Calculations on Sc2TeSe [R3m] with HSE06 yield a bulk modulus B_0 of 81 GPa.
With HSE06+D3, we obtain for an isolated sheet of ZrSnSe₄ [P2/c] (1-layer-thick film) a mean nearest-neighbour (NN) spacing of 2.650 angstrom, a vertical height h between the lowest and highest atoms of 3.181 angstrom, an a of 6.572 angstrom and a b-axis lattice constant of 7.676 angstrom.
With r²SCAN, we obtain for a Co_Au center (site 2 of 3) in La₂Au₄CuGa₃ [P4̄m2] (on 1 of 16 sublattice sites) an electronic density of states near the Fermi level (within about 0.4 eV) of 0.539 states/eV per atom, a spin polarisation near the Fermi level of -1.21 % and a net spin magnetic moment per cell of 1.271 Bohr magnetons.
With LDA, we obtain for LaCoGe₂ [Cmcm] an electronic density of states near the Fermi level (within about 0.2 eV) of 0.598 states/eV per atom.
With DD-r2SCANH, we obtain for a neutral Oᵢ center in CsPb₂F₅ [I4/mmm] (32-site supercell) a computed widest DOS gap near the Fermi level E_F of 4.886 eV and a computed gap between the highest occupied and lowest unoccupied levels of 4.886 eV.
Calculations on In substituting for V in VRh3 [Pm-3m] (1 in 8) with LDA yield an electronic density of states near the Fermi level (within about 0.4 eV) of 0.795 states/eV per atom.
With HSE06, we obtain for the (010) surface of Cs2SiH2F4 [C2/m] (5.9 Å film) (remark: doubtful: it includes the strain energy of another functional's geometry) a surface energy γ of 0.31 J/m2.
With PBEsol, we obtain for Au6Ag [P4/mmm] an electronic density of states near the Fermi level (within about 0.4 eV) of 0.252 states/eV per atom.
Calculations on a Mo_Ga center (4-fold site) in alpha-Ga₄GeO₈ [C2/m] (12.5% Mo-doped) with PBEsol+DMFT (remark: doubtful: the cells may differ in a second way, such as a distortion that only some of them made, so their differences needn't come from the stated change) yield a max. long-lived d moment (PM state) of 2.750 Bohr magnetons and an instantaneous d-shell moment (maximum over sites) of 2.918 Bohr magnetons.
With HISS, we obtain for the (110) surface plane of TiTa₂Nb₂ [C2/m] (8.7 Å thick) a computed E_g of 0.00 eV.
With r2SCAN+D3(BJ)-ATM, we obtain for a neutral S_In center (next to 1 Ga and 3 Se) in a sheet of In₃GaSe₃S (32-site supercell) (remark: doubtful) a CBM depth below vacuum of 5.44 eV.
Calculations on Ti₂RuSi₂ [P4/mbm] with PET-MAD-S 1.6 (machine-learned potential) yield an elastic stiffness constant C44 of 117.5 GPa, a ν_VRH of 0.255, a v_L (polycrystal) of 6.863 km s⁻¹, a polycrystalline shear wave velocity of 3.934 km s⁻¹ and a θ_D^el of 534.9 K.